RuZn4 (space group I4/m) | r²SCAN | interband ε2 averaged over 800–2500 nm: 30
LaIr2Ge2 (space group P4/nmm) | r²SCAN | interband ε2 averaged over 800–2500 nm: 32
Ba3Mg2Sn9 (space group Immm) | r²SCAN | interband ε2 averaged over 800–2500 nm: 28
SrCaAgSi3 (space group Fmmm) | r²SCAN | interband ε2 averaged over 800–2500 nm: 13
YNb2Ru2 (space group I4/mmm) | r²SCAN | interband ε2 averaged over 800–2500 nm: 30
Ba2NiSn3 (space group Fmmm) | r²SCAN | interband ε2 averaged over 800–2500 nm: 20
Mg2Pd4Pt2B (space group I4/mmm) | r²SCAN | interband ε2 averaged over 800–2500 nm: 36
ScRh2IrB (space group P4/mmm) | r²SCAN | interband ε2 averaged over 800–2500 nm: 17
Ti3Cu2Ga (space group P4/mmm) | r²SCAN | interband ε2 averaged over 800–2500 nm: 34
Hf4GaC2As (space group P-6m2) | r²SCAN | interband ε2 averaged over 800–2500 nm: 18
Sc2CrGaC (space group P4/mmm) | r²SCAN | interband ε2 averaged over 800–2500 nm: 16
Ag6ZnSb (space group P4/mmm) | r²SCAN | interband ε2 averaged over 800–2500 nm: 44
Sr6In5Sn (space group Cmmm) | r²SCAN | interband ε2 averaged over 800–2500 nm: 27
TaVRu (space group P4/nmm) | r²SCAN | interband ε2 averaged over 800–2500 nm: 47
LaWGe3 (space group P63/mmc) | r²SCAN | interband ε2 averaged over 800–2500 nm: 29
Sr2CuGe2 (space group C2/m) | r²SCAN | interband ε2 averaged over 800–2500 nm: 12